Computed values

Co2NiCu2 (space group C2/m), -1% uniaxial strain along [010] by PET-OMat-S (machine-learned potential) => strain energy 0.715 meV atom⁻¹, σ (uniaxial, tension positive) -2.080 GPa